Calculations on SiF2 on the 2×1 Si(100) surface, each dimer half OH- and half H-terminated, with the OH ends all on one side of the row (coverage 0.85 per nm², intact) with r²SCAN+rVV10 (remark: at best metastable, as a reacted form is lower in r2SCAN+rVV10) yield a shortest Si-O bond length between adsorbate and surface of 1.92 Å, a minimum H-bond length, surface O-H···F (H···acceptor distance) of 1.81 Å and a largest Si-F bond length change upon adsorption of 0.061 Å. Calculations on CHCHCC(C)O* → CCHCC(C)O* + H* on Ir(211) with harmonic transition-state theory on RPBE//rev-vdW-DF2 yield a log10(kf/s⁻¹) at 200 °C of 4.8, a log10(kf/s⁻¹) at 300 °C of 6.3, a log10(kf/s⁻¹) at 400 °C of 7.3 and a log10 kb (s⁻¹ per site, unit coverages) at 300 °C of 6.9. Calculations on LiMo6S8 (space group R-3) (r2SCAN structure) with DFT-PBEsol yield an a-axis ρ₀λ figure of merit in the constant-mean-free-path approximation of 36.8 ×10⁻¹⁶ Ω m², a ρ₀λ product along c (constant mean free path approximation) of 27.2 ×10⁻¹⁶ Ω m² and a product of bulk resistivity and electron mean free path ρ0λ (constant λ, conductivity averaged over directions) of 32.9 ×10⁻¹⁶ Ω m². With r²SCAN+rVV10 on r²SCAN geometries, we obtain for an extra Mo atom in organosilicate glass (SiCOH) with CH2 as a quarter of its bridges (mean over cells' lowest sites) (remark: not checked against measurements; the glass is a bond-switching model; inside a band) a triple donor level (+3/+2) above Ev of -0.67 eV. Calculations on the reaction AlCl3(g) → AlCl2* + Cl* (dissociative adsorption; AlCl2 goes to the N atom and Cl to the Ga atom) at two bonded surface atoms (bare Ga and bare N) on clean GaN(11-20) surface (1.14 nm² cell) with r²SCAN+rVV10 yield a ΔZPE (adsorbed reactants → transition state) of -0.03 eV, a ΔE_ZPE of the TS, referenced to infinitely separated reactants of 0.01 eV, a ZPE contribution to the adsorption energy of the intact reactant of 0.05 eV and a zero-point correction to the reaction energy (from the separated reactants to the product) of 0.01 eV. Calculations on V_O defect in the interface region of a-HfO2 on a-InGaZn4O7 (5.4 Å into the amorphous HfO2 from interface 1, total charge +2, reaction: H in the O vacancy + H on a nearby anion → the vacancy + H2) with HSE06 + transition-state theory with a kT/h prefactor (remark: one path at one site in one model; not checked against measurements) yield a lg(kf/s⁻¹), ZPE-corrected, at 125 °C of -1.7, a lg(kf/s⁻¹), ZPE-corrected, at 400 °C of 4.5, a log10(k_rev/s⁻¹) with zero-point energy correction at 125 °C of 9.5 and a log10(k_rev/s⁻¹) with zero-point energy correction at 400 °C of 11.1. With PBE0-D3(BJ)//ωB97X-D3(BJ), we obtain for the process e⁻ + Co(C2H4)2 → Co(C2H4)⁻ + C2H4 (DEA, gas phase) (remark: not checked against measurements; a ground state's spin is unsure) a thermochemical threshold at 0 K of 1.33 eV. Calculations on t-phase HfO2 (P42/nmc) with 6.25% In (cation-site basis) and 1.56% compensating O vacancies (O-site basis) (clamped to the polar phase's (001) plane at 0% biaxial strain, in its own lowest orientation, one quasi-random Hf30In2O63 cell) with r²SCAN+rVV10 (remark: the tetragonal cell is distorted, and is tetragonal only on average) yield a mean Z* of In of 3.52 e, a mean Z* of Hf of 5.19 e and a mean Z* of O of -2.58 e. With DFT-r2SCAN, we obtain for the W_Hf defect in polar orthorhombic HfO2 (space group Pca2_1) (in its lowest form at each charge) (remark: the supercell may bias an open shell's anisotropy; not checked against measurements) a lowest eigenvalue of the elastic dipole tensor in charge state 0 (positive for lattice expansion) of -3.8 eV, an intermediate eigenvalue of the elastic dipole tensor in charge state 0 (positive for lattice expansion) of -2.7 eV and a largest principal value of the elastic dipole tensor in charge state 0 (positive for lattice expansion) of -2.6 eV. Calculations on the reaction Mo(acac)* → Mo* + acac* on Mo(111) (acac: acetylacetonate) with RPBE//rev-vdW-DF2 (remark: this method puts whole depositions too far uphill) yield a reaction energy with each species adsorbed separately of -0.11 eV. With ωB97M-V//ωB97X-D3(BJ), we obtain for the reaction AuCl(NH3)(g) + e⁻ → Au(NH3)(g) + Cl⁻(g) (remark: not checked against measurements) a thermochemical threshold at 0 K of 0.82 eV. Calculations on wurtzite AlN with Zn on 6.25% of the cation sites and W on 2.08% of the cation sites (stress-free, one quasi-random Al44Zn3WN48 cell) with DFT (LDA) (remark: the same calculation in r2SCAN+rVV10 missed its lab check) yield a high-frequency dielectric constant perpendicular to the c axis of 4.75 and a high-frequency dielectric constant parallel to the c axis of 5.08. Calculations on an O atom (bonded to 1 Ga and 2 Zn; 3.10 Å from the defect) at interstitial H (charge +1; as a hydroxyl; nearest metals Ga at 2.4 Å, In at 2.7 Å, Ga at 2.8 Å, Zn at 2.9 Å and In at 3.5 Å) in InGaZnO4 in a low-density amorphous state at 5.53 g/cm³ with DFT-r2SCAN (remark: such values missed their lab check; a learned potential made the glass) yield an oxygen-17 quadrupolar coupling C_Q of 5.02 MHz and an asymmetry ηQ of the quadrupole coupling tensor of 0.41. With DFT-r2SCAN, we obtain for P-substituted SiGe (F-43m, 1.56% P occupancy on the Ge site, 3.7×10²⁰ cm⁻³) (ordered alloy, periodic array of neutral dopants, at the undoped r2SCAN lattice) (remark: not checked against measurements) a mean linear strain ε_lin if the fixed-cell constraint were released of -0.092 %, a linear lattice dilation per unit dopant density of -2.51 Å³ and a computed strain-induced band-gap shift (dopant lattice strain only) of -0.004 eV. Calculations on the band of the Si-O stretch of OH bonded to Si (mixed with the motion of the slab's own bonds; bend of OH bonded to Si; 2 modes per cell) at the reacting site after the step O-H* + SiH2I2 → O-SiH2I* + HI on α-cristobalite SiO2(101) surface with 4.9 single silanol groups per nm² (1.6 nm² cell) with rev-vdW-DF2 (remark: such values missed their lab check in r2SCAN+rVV10; the product may have lower forms) yield an intensity-weighted harmonic frequency ΣI_iω_i/ΣI_i of 922 cm^-1. With r²SCAN+rVV10, we obtain for indium atom replacing tellurium in a free-standing 2H-MoTe2 monolayer (remark: such values missed their lab check) a donor level (+1/0) above Ev of -0.02 eV, a donor level (+1/0) below Ec of 1.19 eV, an ε(+1/0) vs. vacuum of -5.09 eV, an acceptor level (0/-1) above Ev of 0.79 eV, an acceptor level (0/-1) below Ec of 0.38 eV and an ε(0/-1) vs. vacuum of -4.29 eV. Calculations on the gas-phase reaction MoF → Mo + F with ωB97M(2)//PBE0-D3(BJ) yield a BDE at 298 K of 470.3 kJ/mol. Calculations on gaseous WCl5(SMe) (name: pentachloro(methanethiolato)tungsten) with B2GP-PLYP-D3(BJ)//ωB97X-D3(BJ) (remark: not checked against measurements) yield a vertical IE of 9.53 eV, a first adiabatic ionization energy (cation relaxes to a rearranged structure) of 8.92 eV, a VEA of 3.40 eV, an adiabatic electron affinity (AEA) of 3.72 eV and a VDE of the anion of 3.78 eV. Calculations on the reaction N2* → 2 N* on Si-terminated C49-TiSi2(021) (axes a < c < b) with r²SCAN+rVV10//rev-vdW-DF2 (remark: not checked against measurements) yield a reaction energy with each species adsorbed separately of -2.51 eV. With PBEsol on r²SCAN+rVV10 geometries, we obtain for TiO2 in its rutile form ((101) film strained 50% of the way to the lattice of RhO2, space group P21/c, the ideal rutile cell's axes) (remark: this method missed its lab check) an electronic dielectric constant along a of 7.50, a high-frequency relative permittivity ε∞ in the b direction of 7.39 and a high-frequency dielectric constant along c of 8.81. Calculations on the initial uptake of HfCl4 after the inhibitor trimethoxy(phenyl)silane (100 Pa; a full layer wherever it stays) on bare Cu(111) as against amorphous SiO2 with 4.1 × 10¹⁴ OH/cm² (precursor at 10 Pa) with transition-state theory on rev-vdW-DF2//r²SCAN+rVV10 (no better than guessing on published processes) (remark: this method missed its lab check on sticking probabilities; first steps on ideal surfaces, not a film's selectivity; one patch of a glass that a learned potential made; the limits are for a further step that takes 1 s or no time; the slab has a lower form; this approach missed its lab check on selectivity) yield a lower limit of the common logarithm of the Cu(111)-to-SiO2 uptake-rate ratio at 150 °C of -8.7, a lower limit of the common logarithm of the Cu(111)-to-SiO2 uptake-rate ratio at 250 °C of -9.8, a lower limit of the common logarithm of the Cu(111)-to-SiO2 uptake-rate ratio at 350 °C of -10.1, a maximum log10 ratio of uptake rates, Cu(111) over SiO2, at 150 °C (upper bound) of 0.1, a maximum log10 ratio of uptake rates, Cu(111) over SiO2, at 250 °C (upper bound) of 0.4 and a maximum log10 ratio of uptake rates, Cu(111) over SiO2, at 350 °C (upper bound) of 0.9. With DFT-PBEsol, we obtain for Ga-substituted rutile TiO2 (8-f.u. supercell, 2 Ga_Ti, 1 oxygen vacancy) (lowest arrangement found, (110) film clamped to the lattice of SnO2, space group P1, the ideal rutile cell's axes a ≤ b) (remark: not checked against measurements; for one orientation of the dopants; the cell is polar, so this may be a frozen ferroelectric's response; undoped rutile TiO2 comes out much too soft; includes local shifts around the defects) an ionic polarization calculated from formal charges of 27.8 μC/cm². With PBE0-D3(BJ)//ωB97X-D3(BJ), we obtain for the gas-phase dissociative electron attachment e⁻ + SiF2(NiPr2) → SiF2 + NiPr2⁻ (remark: not checked against measurements) a thermochemical threshold at 0 K of 1.44 eV. With DFT-r2SCAN, we obtain for an O atom (bonded to 3 In and 1 Zn; 3.34 Å from the defect) at an O vacancy holding one H (charge +1; as H on metal; the missing O was bonded to 1 In, 1 Ga and 1 Zn; nearest metals Zn at 1.8 Å, Ga at 2.0 Å, In at 2.7 Å, Zn at 3.3 Å and Zn at 3.4 Å) in non-crystalline In–Ga–Zn oxide with [In]:[Ga]:[Zn] = 5:1:6 (remark: not checked against measurements; a learned potential made the glass; without the cell's charged background, about 0.2 eV higher per unit of positive charge; with the core hole its sign may differ) an initial-state oxygen 1s core-electron binding energy minus its mean value in the film without defects of 0.05 eV and an initial-state O 1s core-level binding energy shift relative to the same atom in the defect-free structure of -0.03 eV. With DFT (LDA), we obtain for wurtzite Al0.75Sc0.25N with substitutional Mg (4.17% of cations) and substitutional O (4.17% of anions) (stress-free, one quasi-random Al34Sc12Mg2N46O2 cell) (remark: not checked against measurements) a cell parameter a of 3.210 Å and a lattice constant c of 4.945 Å. With scalar-relativistic CCSD(T), we obtain for a neutral Cl atom interacting with a neutral W atom in vacuum (lowest electronic state found, classical scattering by the repulsive part of the potential, by centre-of-mass energy) (remark: not checked against measurements) a transport cross-section σtr at E = 100 eV of 4.13 Å², a transport cross-section σtr at E = 300 eV of 2.57 Å², a transport cross-section σtr at E = 1000 eV of 1.37 Å² and a transport cross-section σtr at E = 3000 eV of 0.705 Å². Calculations on CH2NH adsorbed on the W(110) surface with rev-vdW-DF2 (remark: this method missed its lab check) yield an adsorption energy (negative values indicate binding) of -2.82 eV and a reaction energy to form it from the gases CH4, NH3 and H2 of -0.41 eV. With r²SCAN+rVV10//rev-vdW-DF2, we obtain for Al–ligand bond scission in adsorbed Al(CH3CH(CH2)CH3)3Cl yielding surface-bound Al(CH3CH(CH2)CH3)2Cl and CH3CH(CH2)CH3 fragments on Al/Rh-terminated RhAl(110) (remark: the same calculation in rev-vdW-DF2 missed its lab check) a transition-state energy relative to the adsorbed reactant of 0.37 eV. Calculations on sulfur at the Σ5 (310)[001] symmetric tilt grain boundary in fcc copper (one solute atom per 0.81 nm²) with DFT-PBEsol (remark: the same calculation in r2SCAN missed its lab check) yield a segregation energy at the most stable site, relative to a substitutional site in bulk Cu (negative = favorable segregation) of -0.93 eV. Calculations on SiCl4 adsorbate on bixbyite In2O3(111) bearing 3.4 bridging F per nm² from fluorination (coverage 0.56 per nm², intact) with r²SCAN+rVV10 (remark: not checked against measurements; at best metastable, as a reacted form is lower in r2SCAN+rVV10; a bond of the surface opens) yield an E_ads (negative for stable adsorption) of -1.08 eV. Calculations on gaseous TaH2F3⁻ (doublet, anion of: trifluorodihydridotantalum) with ωB97X-D3(BJ) yield a largest ∠F–Ta–H of 139 degrees and a H-Ta-H bond angle of 83 degrees. Calculations on the gas-phase dissociative electron attachment e⁻ + NbCl4(NHMe) → NbCl3(NHMe)⁻ + Cl with r²SCAN-D4//ωB97X-D3(BJ) (remark: not checked against measurements) yield a thermochemical threshold at 0 K of 1.69 eV.